Computed values

SOGGA run on Ag2Cu7 (I4/mmm), (110) surface plane, 7.7 Å film finished: work function Φ = 4.5 eV
WC run on MnMoPtNi (Pmmm) (remark: doubtful) finished: density of states within about 0.4 eV of the Fermi energy = 0.873 states/eV per atom, spin polarization ratio near the Fermi energy = -11.21 %, maximum spin magnetic moment on a single atom = 1.951 μ_B
PET-MAD-S 1.6 (machine-learned potential) run on SrSn2Ge2 (P-3m1), (11-20) surface plane, 9.6 Å film finished: surface energy per unit area = 0.5 J/m²
HISS run on CaPb2Te3 (P-3m1), (10-10) surface, 11.8 Å film finished: VBM depth below vacuum = 5.5 eV
MACE-MPA-0 (machine-learned potential) run on K2TaSnO6 (Fm-3m), neutral oxygen vacancy, 30-atom cell, from the pure elements finished: E_f = -0.1 eV
r2SCAN run on Ni2Cu3Al3 (P-62m) finished: cell volume per atom = 12 Å³ per atom
SevenNet-l3i5 (machine-learned potential) run on MnFe4PtNi4 (P4mm) (remark: doubtful: it relaxed to a cell whose proportions differ from the given one's by over 8%) finished: cell volume per atom = 12 Å³ per atom
SCAN0 run on beta-Sr2SiO4, sulfur replacing oxygen (site 3 of 4), 1 in 16 finished: computed largest gap near EF = 6.806 eV, computed highest occupied to lowest unoccupied eigenvalue gap = 6.806 eV
PBEsol run on Ti2NiAl3 (P63/mmc), (10-10) surface, 8.8 Å film finished: ⟨dNN⟩ = 2.565 Å, vertical distance between the film's topmost and bottommost nuclei = 7.603 Å, shortest nearest-neighbor distance = 2.438 Å
M08-HX run on NiO (R-3m), germanium replacing oxygen, 1 in 32 finished: net spin magnetic moment per cell = 0.000 μ_B, maximum spin magnetic moment on a single atom = 1.713 μ_B
HSE06 run on Cd5HgTe6 (P1), neutral Te vacancy (site 1 of 6), 24-atom cell finished: mean radial displacement of the defect's first coordination shell (positive outward) = -0.092 Å, displacement d_max of the most displaced host atom = 1.160 Å
PET-OMat-S (machine-learned potential) run on Ni6Au2Sn7Pb5 (Pm) finished: ΔEf = -0.1 eV atom⁻¹
r2SCAN run on Cu2RhSe4 (P2/m), chlorine replacing selenium (next to 2 Cu and 2 Rh), 1 in 16 finished: lattice parameter along the a axis = 6.057 Å, lattice parameter b = 3.799 Å, c lattice constant = 6.754 Å, average distance from the dopant site to its 4 nearest neighbors = 2.675 Å, relative change in volume per atom = 2.195 %
LDA run on CrB4 (Pnnm), (001) surface plane, 4.2 Å film finished: work function Φ = 4.9 eV
PET-OMAD-S (machine-learned potential) run on BeCuAgCl4 (I-4) finished: bulk elastic modulus = 26 GPa
HISS run on Cs2TeCl4Br2 (I4/mmm), (100) surface plane, 3.8 Å film finished: computed direct gap Eg,dir = 3.796 eV
MACE-MPA-0 (machine-learned potential) run on HfTi2Fe3Ir2RhGa3 (Cm) finished: ΔEf = -0.6 eV atom⁻¹
PBEsol run on D03 Fe3Si, manganese replacing silicon, 1 in 8 finished: lattice parameter along the a axis = 5.532 Å, average distance from the dopant site to its 8 nearest neighbors = 2.391 Å, relative change in volume per atom = 0.217 %
HSE06 run on Rb2LiIrH6 (P-3m1), (11-20) surface plane, 8.9 Å film finished: computed direct gap Eg,dir = 3.108 eV
PBEsol run on AlB2-type ZrB2, gadolinium replacing zirconium, 1 in 8 finished: density of states within about 0.4 eV of the Fermi energy = 0.111 states/eV per atom, spin polarization ratio near the Fermi energy = -1.60 %, net spin magnetic moment per cell = 6.992 μ_B, maximum spin magnetic moment on a single atom = 6.836 μ_B
PET-OMat-S (machine-learned potential) run on MnPtCu2 (I4/mmm) (remark: without LO-TO splitting) finished: highest phonon wavenumber at q = 0 (without LO–TO splitting) = 227 cm^-1
PBEsol run on CaCuIn (P-62m), (10-10) surface plane, 6.4 Å film finished: computed bandgap energy = 0.0 eV
HSE06 run on Zr3SnTe8 (P63mc), neutral Te interstitial, 24-atom cell, from the pure elements (remark: doubtful: it includes the strain energy of another functional's geometry) finished: E_f = -0.2 eV
r2SCAN+D3(BJ) run on BaAl2Ti2O8 (P-3) (remark: doubtful) finished: electron band mass = 5.84 m_0